DFT results

We ran HSE12 on AuPd (No. 187) and found that its density of states within about 0.2 eV of the Fermi energy is 0.372 states/eV per atom and its mean carrier speed at the Fermi energy is 7.330 10⁵ m/s. When Tl2HSeBr (P21/m) (+2.4% biaxial strain in the (001) plane) is calculated with r²SCAN+rVV10, the theoretical direct band gap is 1.837 eV. We ran MACE-MPA-0 (machine-learned potential) on La3Y2LuSb3P3 (No. 8) and found that its bulk modulus B0 is 65 GPa. We ran DFT-PBEsol on HfScZnGa (F-43m) (remark: without LO-TO splitting) and found that its highest-frequency Γ mode without LO–TO splitting is 235 cm^-1. When CsHgF (P4/nmm) is calculated with PET-MAD-S 1.6 (machine-learned potential), the C44 is 3.73 GPa, the ν (Hill average) is 0.349, the aggregate compressional wave velocity VP is 2.024 km s⁻¹, the vt (polycrystal) is 0.976 km s⁻¹ and the Debye temperature ΘD from the average sound velocity is 106.1 K. We ran DFT (LDA) on Ti4WIn3 (No. 123) and found that its theoretical energy band gap is 0.00 eV. We ran DFT (r2SCAN) on CaZr2Pt2 (No. 139) (remark: without LO-TO splitting) and found that its highest-frequency Γ mode without LO–TO splitting is 230 cm^-1. When Mn4CP (No. 97) is calculated with PBEsol+SOC, the theoretical energy band gap is 0.00 eV. When La3CoSn (No. 221) (biaxially strained by -0.8% in the (111) plane) is calculated with hybrid DFT (HSE06), the atomic volume is 29.1 Å³/atom. When Ba3P2O2Te6 (No. 164) is calculated with DFT-PBEsol, the theoretical energy band gap is 0.00 eV. We ran DFT (r2SCAN) on Ag3Al2GaSe6 (No. 157) and found that its electron effective mass m* is 0.11 m_0. When KMgPCl6 (P312) (+2.4% biaxial strain in the (10-10) plane) is calculated with DFT-PBEsol, the ε(0) is 19.1.